{"formula": "amorphous TiO₂ with 4.1 OH per 100 Å² of surface", "case": "bis(ethylcyclopentadienyl)ruthenium adsorbed on a full inhibitor layer of butylphosphonic acid (bound by BuPO3H2 + OH* → PC4H10O3* + H2O; 3.4 per nm²), 1.46 nm² cell", "xc": "optB88-vdW//r2SCAN+rVV10", "remark": "not checked against measurements; one patch of a glass that a learned potential made", "molecular adsorption energy (negative if bound) [eV]": -1.19}
{"formula": "gaseous HfCl3(OEt)", "case": "name: trichloro(ethoxo)hafnium", "xc": "ωB97M-V//ωB97X-D3(BJ)", "remark": "not checked against measurements", "VIE [eV]": 11.13, "adiabatic ionization energy [eV]": 10.33, "EA (adiabatic) [eV]": 0.62, "vertical photodetachment energy of the anion [eV]": 2.01}